hexagonal NaCaBi (P6$_3$/mmc); r2SCAN+rVV10; net spin moment: 0.0 Bohr magnetons per atom
tetragonal lanthanum oxyfluoride; DFT (r2SCAN); net spin moment: 0.0 Bohr magnetons per atom